DFT results

compound, space group, functional, remark, ΔE_f [eV atom⁻¹]
monoclinic Ba2Ta2O7, "C2/m, no. 12", HSE06 hybrid DFT, -, -3.03
hexagonal Hf3Zr3FeBi2, "P-62m, no. 189", DFT-LDA, doubtful: it includes the strain energy of another functional's geometry, -0.38